{"formula": "yttrium–cerium co-doped tetragonal ZrO2 (P42/nmc), on 12.5% and 6.25% of cation sites respectively, with 3.12% of O sites vacant as compensation", "case": "zero pressure, one Zr26Y4Ce2O62 SQS", "xc": "r2SCAN+rVV10", "mean qB(Y) [e]": 2.26, "mean qB(Zr) [e]": 2.69, "mean qB(Ce) [e]": 2.41, "mean qB(O) [e]": -1.35}